Computed values

formula; case; method; remark; result
Mo(110), with half a layer of O in threefold hollows (2×1); "surface Mo atom (bonded to O and 9 Mo, and to N and 2 F of the adsorbate; 0.9 Å below the adsorbate-free surface's top heavy atom) beside reacted NF3 (split into N (on Mo) and 3 × F (on Mo)), coverage 0.89 per nm²"; r2SCAN+rVV10; other products may be lower; "r(Mo-O) 1.99 angstrom; shortest Mo–Mo bond 2.65 angstrom; max. Mo-Mo bond distance 3.34 angstrom; Mo–N bond length to the adsorbate 1.96 angstrom; minimum Mo–F bond distance to the adsorbed species 2.09 angstrom; d_max(Mo–F_ads) 2.20 angstrom"
zinc-blende SiGe; silicon vacancy defect, an ordered alloy, charge -1, spin 3/2, about Td symmetry, nucleus: Si with 4 Ge at 2.40 to 2.42 Å, 2.42 Å from the atom with the most spin, mean of 12 alike; r2SCAN on HSE06 geometries; the isotropic part lacks core polarization; "Fermi-contact hyperfine coupling a for silicon-29 -8.83 MHz; anisotropic part b of the silicon-29 hyperfine interaction (where A∥ = a + 2b) -1.87 MHz"
hydroxylated bixbyite Y2O3(111), with 3.1 bridging OH per nm²; reaction O-H* + HfCl4 → O-HfCl3* + HCl (first ligand exchange), 1.94 nm² cell; r2SCAN+rVV10; the saddle may be that of another motion; "d(H–Cl) at the TS (bond formed) 1.29 angstrom; d(Hf–O) at the TS (bond formed) 1.92 angstrom; transition-state interatomic distance of the O–H bond broken in the reaction 2.61 angstrom; transition-state interatomic distance of the Hf–Cl bond broken in the reaction 2.90 angstrom; lower bound on the TS imaginary frequency 189 1/cm"
gas-phase dissociation MoCp2(OMe)2 → MoCp(OMe)2 + Cp; -; B2GP-PLYP-D3(BJ)//ωB97X-D3(BJ); not checked against measurements; bond dissociation energy at 0 K 2.70 eV
antipolar orthorhombic (Pbca) HfO2 with Ca on 3.12% of the cation sites and compensating vacancies on 1.56% of the O sites; clamped to the polar phase's (001) plane at +3% biaxial strain, in its own lowest orientation, one quasi-random Hf31CaO63 cell; r2SCAN+rVV10; not checked against measurements; "shortest edge length of the pseudo-cubic unit cell 4.887 angstrom; intermediate pseudo-cubic cell parameter 5.172 angstrom; longest pseudocubic lattice constant 5.392 angstrom"
the gas-phase ion-pair formation e⁻ + InMe2(NC4H8) → InMe2⁻ + NC4H8⁺ (rearranged) + e⁻; ligand: pyrrolidino; r2SCAN-D4//ωB97X-D3(BJ); not checked against measurements; thermodynamic energy threshold E_thr at 0 K 6.59 eV
reaction [Cr(H2O)6]³⁺ + C2H4NO2⁻ ⇌ [Cr(C2H4NO2)(H2O)4]²⁺ + 2 H2O in aqueous solution; ligand, in any protonation state: glycinate; ωB97M-V/SMD//B3LYP-D4 with no outer waters; "this method missed its lab check; the method's mean absolute error on like measurements is 8.1 log units"; "log10 of the stability constant at 25 °C 23.0; standard Gibbs free energy of reaction at 25 °C -131.1 kJ/mol"
gas-phase ion-pair dissociation e⁻ + AlCl2(NH2) → AlCl(NH2)⁺ + Cl⁻ + e⁻; -; r2SCAN-D4//ωB97X-D3(BJ); not checked against measurements; thermodynamic energy threshold E_thr at 0 K 8.86 eV
bare (0001) surface of α-Al2O3; "Cl atom (bonded to Si; one of 4 alike) of intact adsorbed Si2Cl6, coverage 0.73 per nm²"; r2SCAN+rVV10; at best metastable, as a reacted form is lower; "r(Cl-Si) 2.01 angstrom; height above the topmost non-hydrogen atom of the adsorbate-free surface 2.7 angstrom"
hydroxylated m-ZrO2(-111) with 4.5 bridging OH/nm²; "reaction [C5H7O2]* + Ru(EtCp)2 → EtCp* + [C5H7O2]Ru(EtCp)* (Ru(EtCp)2 = bis(ethylcyclopentadienyl)ruthenium) at a full inhibitor layer of acetylacetone (enol) (bound by Hacac + OH* → C5H7O2* + H2O; 3.0 per nm²), 1.33 nm² cell, gas at 10 Pa"; transition-state theory on rev-vdW-DF2//r2SCAN+rVV10; "not checked against measurements; from a constrained structure, not a true saddle; the final products' energy is unknown; with estimated vibrations"; "base-10 logarithm of the per-site net rate in s⁻¹ at 150 °C, assuming no competing reactions -68.2; base-10 logarithm of the per-site net rate in s⁻¹ at 250 °C, assuming no competing reactions -55.5; base-10 logarithm of the per-site net rate in s⁻¹ at 350 °C, assuming no competing reactions -46.9"
amorphous HfO2 with 6.7 OH per nm²; "reaction O-H* + Hf(OtBu)4 → O-Hf(OtBu)3* + tBuOH (Hf(OtBu)4 = tetrakis(tert-butoxo)hafnium) at a full inhibitor layer of bis(dimethylamino)dimethylsilane (bound by SiMe2(NMe2)2 + H* → SiC4H12N* + C2H7N; 1.7 per nm²), 1.19 nm² cell"; rev-vdW-DF2//r2SCAN+rVV10; "not checked against measurements; a higher saddle may lie on the way; a surface atom is drawn up, over an unknown barrier; an unconfirmed saddle; one patch of a glass that a learned potential made"; "apparent barrier (transition state vs. separated reactants) 0.72 eV; shift of the transition-state energy by the inhibitor, inhibited less uninhibited surface, each at its best site 2.22 eV"
cell of 16 MgO formula units in the NaCl structure with 4 Ba substituting for Mg; one quasi-random cell, stress-free, space group P1, pseudocubic axes a ≤ b ≤ c; DFT (LDA); "the same calculation in PBEsol on the r2SCAN+rVV10 structure missed its lab check; the rock-salt cell is probably only metastable; the rock-salt cell is partly reconstructed"; "clamped-ion permittivity ε_∞,a 3.73; electronic dielectric constant ε_∞ along b 3.82; optical permittivity ε_∞ along c 3.72"